At the GGA-PBE level, C2 Ta1 Zr1 (R-3m) (remark: without LO-TO splitting) shows a highest optical phonon frequency at Γ of 684 1/cm. At the LDA level, ordered Sc0.5In0.5N (R-3m) shows an electron effective mass of 0.69 m₀. At the GGA-PBE level, CaFCl (P63/mmc) (+1.5% uniaxial strain along [1-100], other dimensions held) shows an electron effective mass of 0.55 m₀. At the HSE06@PBE level, t-zirconium oxide (uniaxial strain ∥ [001]: +1.2%) shows a calculated lowest direct bandgap of 6.214 eV. Experimentally, ZrO2 (tetragonal, P42/nmc) has a smallest direct gap of 5.87 eV (film, nanostructure, 5 nm layers in Al2O3 nanolaminate, Al2O3 absorption subtracted, optical transmission and reflection). According to GGA-PBE, Ta7 W1 (Im-3m) (+4.5% (001) biaxial strain) has a near-Fermi-level density of states (DOS, window half-width ≈ 0.2 eV) of 1.176 states/eV per atom, an energy difference ΔE with respect to the unstrained lattice of 44.45 meV atom⁻¹ and an average in-plane stress (σxx + σyy)/2 (tensile > 0) of 8.561 GPa. According to r²SCAN, Au3 K2 (Immm) (+3.6% (001) biaxial strain) has a near-Fermi-level density of states (DOS, window half-width ≈ 0.2 eV) of 0.196 states/eV per atom, an energy difference ΔE with respect to the unstrained lattice of 23.90 meV atom⁻¹ and an average in-plane stress (σxx + σyy)/2 (tensile > 0) of 3.563 GPa. At the PET-MAD-S 1.6 (machine-learned potential) level, Ta2Nb5VN8 (P3m1) shows a shear modulus (VRH average) of 39.75 GPa, a Hill Young's modulus EH of 112.6 GPa, an elastic stiffness c11 of 254.8 GPa, an elastic stiffness c12 of 184.1 GPa, an elastic stiffness c13 of 196.9 GPa and an elastic stiffness c33 of 442.8 GPa. At the PBE+D3(BJ) level, ordered In0.5Ga0.5Se (P-3m1) shows an electron effective mass of 0.08 m₀. According to GGA-PBE, As4 Mg4 Rb1 Sc1 (P2/m) (+3% (001) biaxial strain) (remark: doubtful) has an electron effective mass of 0.45 m₀. According to GGA-PBEsol, calcium lanthanum sulphide (I-42d) (+2% biaxial (001) strain at constant perpendicular cell length) has an average nearest-neighbour interatomic distance of 2.892 Å, a shortest La–neighbor distance in the first coordination shell of 2.889 Å and a longest center-to-vertex distance in the La coordination polyhedron of 3.178 Å. At the GGA-PBE level, ordered Si0.5Ge0.125Sn0.375 (P2) (-1% (001) biaxial strain) shows a near-Fermi-level density of states (DOS, window half-width ≈ 0.2 eV) of 0.035 states/eV per atom, an energy difference ΔE with respect to the unstrained lattice of 1.735 meV atom⁻¹ and an average in-plane stress (σxx + σyy)/2 (tensile > 0) of -1.072 GPa. At the LDA level, CoFe (Cmmm) shows a net spin moment of 2.23 μB/atom. As measured, CoFe (Pm-3m) has a saturation moment per atom of 2.5 μB (0 K).